Calculated properties

Calculations on dissociation of adsorbed SiCl<sub>2</sub>CH<sub>3</sub> into adsorbed CH<sub>3</sub> and SiCl<sub>2</sub> on Si/Ti-terminated C54-TiSi<sub>2</sub>(131) (axis setting a < b < c) with rev-vdW-DF2 yield a stretched C-Si bond length in the TS geometry (bond breaking) of 2.25 Å, a magnitude of the imaginary frequency at the transition state in the rigid-slab approximation of 242 1/cm, a net Bader charge of the adsorbate at the transition state of -0.82 e and a ZPE(TS) − ZPE(reactant state) of -0.03 eV.
Calculations on the reaction SiH3CH3* → CH3* + SiH3* on Ni/Si-terminated NiSi(111) precovered with 6.9 Cl per nm² (1.16 nm² cell) with rev-vdW-DF2 (remark: the barrier may be too high, as the path starts above the reactants' lowest state; the saddle has no imaginary mode on a rigid slab; the layer rearranges into a higher form than its reference, and a lower one may exist) yield a stretched C-Si bond length in the TS geometry (bond breaking) of 2.45 Å, a net Bader charge of the adsorbate at the transition state of -0.20 e and a ZPE(TS) − ZPE(reactant state) of -0.02 eV.